[GGA-PBEsol] Na3Li3CdBr8 (space group C2/m), neutral point defect Vac_Li (site 2 of 2), simulation box of 30 atoms: total magnetization of the cell = 0.994 μ_B, largest local magnetic moment (spin contribution) = 0.087 μ_B
[optB86b-vdW] ordered Al1.5Ga0.5O3 (space group Cm), point defect Pb_Al (site 1 of 3), site fraction 1/9: total magnetization of the cell = 0.944 μ_B, largest local magnetic moment (spin contribution) = 0.264 μ_B
[GGA-PBE] HfSiC2 (space group P3m1), point defect Al_Si (site 2 of 2), site fraction 1/8 (remark: doubtful): total magnetization of the cell = 0.472 μ_B, largest local magnetic moment (spin contribution) = 0.055 μ_B
[PBE+D3(BJ)] Sb2S3 (space group Pnma), point defect Sn_Sb (3-fold site), site fraction 1/16 (remark: doubtful): total magnetization of the cell = 0.181 μ_B, largest local magnetic moment (spin contribution) = 0.038 μ_B